Calculated properties

LaYAl2O6 (space group P4/mmm) by GGA-PBEsol => formation energy per atom -3.34 eV atom⁻¹
LiNa5S6 (space group Amm2) by GGA-PBEsol => formation energy per atom -0.85 eV atom⁻¹
Re4Se3Te5 (space group Pm) by SCAN (remark: doubtful: it includes the strain energy of another functional's geometry) => formation energy per atom -0.03 eV atom⁻¹
ZrTiPb2O6 (space group Fm-3m) by GGA-PBE => formation energy per atom -2.33 eV atom⁻¹
RbOs2Se6 (space group Fd-3m) by GGA-PBE => formation energy per atom -0.01 eV atom⁻¹
ZrHfCaBaO6 (space group F-43m) by GGA-PBEsol => formation energy per atom -3.38 eV atom⁻¹
hexagonal iron monogermanide by SevenNet-l3i5 (machine-learned potential) => formation energy per atom -0.17 eV atom⁻¹
ScN (space group P63/mmc), started as P-3m1 by MACE-MPA-0 (machine-learned potential) => formation energy per atom -1.68 eV atom⁻¹ [expt.: ScN (Fm-3m): formation enthalpy = -67.5 kcal/mol, or -1.46 eV/atom]
In3LaSi2 (space group P6/mmm) by r²SCAN (remark: doubtful: it includes the strain energy of another functional's geometry) => formation energy per atom 0.02 eV atom⁻¹
Zn2Ni9Nb (space group P4/mmm) by PET-OMat-S (machine-learned potential) => formation energy per atom -0.20 eV atom⁻¹
SnNbS4 (space group P-6m2) by GGA-PBE (remark: doubtful: it includes the strain energy of another functional's geometry) => formation energy per atom -0.54 eV atom⁻¹
MoTeSe, sheet by GGA-PBE => formation energy per atom -0.40 eV atom⁻¹
Ge2SnSe2Te (space group I4/mmm) by DFT-LDA => formation energy per atom -0.16 eV atom⁻¹
Y2SSe2 (space group P-6m2) by GGA-PBE => formation energy per atom -1.72 eV atom⁻¹
ScAuF4 (space group R-3m) by r²SCAN => formation energy per atom -2.85 eV atom⁻¹
Sn2Ge7C3 (space group P3m1) by r2SCAN+rVV10 (remark: doubtful: it includes the strain energy of another functional's geometry) => formation energy per atom 0.65 eV atom⁻¹
NbMo (space group P4/mmm) by r2SCAN+rVV10 => formation energy per atom 0.20 eV atom⁻¹
In6P4SbAs (space group Pm) by LAK (remark: doubtful: it includes the strain energy of another functional's geometry) => formation energy per atom -0.39 eV atom⁻¹
InGa3AlN5 (space group R3m) by PET-OMat-S (machine-learned potential) => formation energy per atom -0.54 eV atom⁻¹
In3GaSe2S2 (space group P3m1) by PET-OMat-S+D3(BJ) (machine-learned potential) => formation energy per atom -0.55 eV atom⁻¹
V4CuLi3O12 (space group C2) by PBE+U => formation energy per atom -2.30 eV atom⁻¹
MoWS2Te2 (space group P-6m2) by rev-vdW-DF2 => formation energy per atom -0.46 eV atom⁻¹
WTiO5 (space group Amm2) by GGA-PBE => formation energy per atom -2.44 eV atom⁻¹
Sn2Ge5Si (space group P3m1) by PBEsol+D3 => formation energy per atom 0.07 eV atom⁻¹